Simulation summary

With RPBE, we obtain for the Σ55 (756)[11-2] symmetric tilt grain boundary in fcc Al (remark: not checked against measurements) an interfacial work of separation of 1.20 J/m^2.